{"formula": "trigonal ordered CdS₀.₂₅Se₀.₂₅Te₀.₅", "sg": "P3m1, trigonal", "xc": "PET-OMat-S (machine-learned potential)", "E_form [eV/atom]": -0.52}
{"formula": "β-BeO", "xc": "PBEsol+D3(BJ)", "E_form [eV/atom]": -2.84, "experimental value": "BeO (P63mc): formation enthalpy -610 kJ/mol (298 K)"}
{"formula": "Fe3Co2Pt", "sg": "Cmmm", "xc": "PBE", "E_form [eV/atom]": -0.06}
{"formula": "MgCd2ZnS4", "sg": "P3m1", "xc": "MACE-MPA-0+D3(BJ) (machine-learned potential)", "E_form [eV/atom]": -0.91}
{"formula": "tetragonal Cs₄SnPbCl₁₂", "sg": "P4/mmm, tetragonal", "xc": "r2SCAN", "remark": "doubtful: it includes the strain energy of another functional's geometry", "E_form [eV/atom]": -1.70}
{"formula": "LiZnVF6", "sg": "P42nm", "xc": "PBE+U", "E_form [eV/atom]": -3.03}
{"formula": "rhombohedral PbCdSSe", "sg": "R3m, rhombohedral", "xc": "PBEsol", "E_form [eV/atom]": -0.52}
{"formula": "cubic Ag₃AuCl₄", "sg": "P-43m, cubic", "xc": "PET-OMat-S (machine-learned potential)", "E_form [eV/atom]": -0.44}
{"formula": "TaNbHf3Mn", "sg": "R3m", "xc": "PBE", "E_form [eV/atom]": 0.14}
{"formula": "SnSiO4", "sg": "Pmn21", "xc": "PBE", "E_form [eV/atom]": -1.99}
{"formula": "tetragonal Ca₂RuNbO₆", "sg": "I4/m, tetragonal", "xc": "PBE", "E_form [eV/atom]": -2.41}
{"formula": "ZrSiO4", "sg": "C2/m", "xc": "MACE-MPA-0 (machine-learned potential)", "E_form [eV/atom]": -3.09, "experimental value": "ZrSiO4 (tetragonal, I41/amd): formation enthalpy -486.4 kcal/mol (298 K)"}
{"formula": "tetragonal ordered Ge₀.₅Si₀.₅O₂", "sg": "I-4, tetragonal", "xc": "LDA", "remark": "doubtful: it includes the strain energy of another functional's geometry", "E_form [eV/atom]": -2.41}
{"formula": "trigonal PtMoSe₂Te₂", "sg": "P3m1, trigonal", "xc": "r²SCAN+D3(BJ)", "E_form [eV/atom]": -0.21}
{"formula": "SiS2", "sg": "P6222", "xc": "PBEsol", "E_form [eV/atom]": -0.42, "experimental value": "SiS2 (Ibam): formation enthalpy -250.6 kJ/mol (298 K)"}
{"formula": "orthorhombic ScCoNiO₄", "sg": "Pmc2₁, orthorhombic", "xc": "PBE+U", "E_form [eV/atom]": -2.10}